## Sc-site Cl at the Σ11 (113) symmetric grain boundary ([11̄0] tilt axis) of L12-type Al₃Sc, solute replacing Sc at 1.6 Å from the GB plane, coverage of 1 atom per 1.11 nm²
r2SCAN meta-GGA results
remark: not checked against measurements; the solute relaxes over 1 Å off that site
solute segregation energy, referenced to a substitutional site in bulk Al₃Sc (negative values favour segregation): -0.19 eV